Au3In20TiSe32 (Fmm2) was studied in r2SCAN+rVV10, where its formation energy equals -0.61 eV/atom. a (0001)-oriented SnSiTe3 surface (P-31m, #162) was studied in r2SCAN+rVV10, where its vacuum work function equals 4.91 eV.